At the r2SCAN level, a Ga atom (neighbours O at 1.80, 1.81, 1.84 and 1.95 Å; nearest metal Zn at 3.06 Å; 2.32 Å from the defect) at interstitial H (charge +1; as a hydroxyl; nearest metals Ga at 2.3 Å, Zn at 2.6 Å, Zn at 2.9 Å, Zn at 3.6 Å and Zn at 3.6 Å) in a-InGaZnO4 (low density, 5.53 g/cc) (remark: not checked against measurements; a learned potential made the glass; includes a lasting rearrangement of the glass; without the cell's charged background, about 0.2 eV higher per unit of positive charge; with the core hole its sign may differ) shows a ΔE_B(Ga 1s, initial state) with respect to the pristine-film Ga average of -0.14 eV and an initial-state chemical shift of the Ga 1s XPS binding energy from the same atom's defect-free value of 0.53 eV.